First-principles data

Compound  Case  Method  Remark  Ground-state partial charge on phosphorus from Bader analysis [e]  Defect-induced change in the Bader charge on phosphorus [e]
3C-gallium(III) phosphide  magnesium–vacancy defect pair (Mg_Ga–V_P), charge 0, atom: P with 3 Ga at 2.33 to 2.34 Å and 1 Mg at 2.49 Å, 2.5 Å from the defect  r²SCAN  the vacancy's electrons may be shared out unevenly  -1.04  -0.24